Computed values

1. graphite(0001), one impact of a neutral 36 eV Ar atom, incident along the normal, aimed at a point 0.1 Å from the highest C atom, on a line that passes 0.10 Å from C at the top and 1.36 Å from C at the top, slab at 0 K, depths below the host's highest atom, negative above it: r2SCAN molecular dynamics (remark: one trajectory, not a mean) projectile–nearest-atom separation at 64.4 fs 1.97 Å, projectile–nearest-atom separation at 77.8 fs 2.66 Å, projectile–nearest-atom separation at 88.6 fs 3.26 Å, projectile–nearest-atom separation at 99.2 fs 3.69 Å
2. adsorbate-free Pt(111), one impact of a neutral 6.8 eV Xe atom, θi = 45° from the normal, impact parameters b1 = 1.17 Å and b2 = 1.94 Å (both top-layer Pt), Ts = 0 K, depth = 0 at the topmost host atom, negative above: r2SCAN molecular dynamics (remark: one trajectory, not a mean) projectile–nearest-atom separation at 1.3 fs 4.46 Å, projectile–nearest-atom separation at 24 fs 3.98 Å, projectile–nearest-atom separation at 44.4 fs 3.51 Å, projectile–nearest-atom separation at 64.9 fs 3.10 Å, projectile–nearest-atom separation at 85.9 fs 2.71 Å, projectile–nearest-atom separation at 108.7 fs 2.23 Å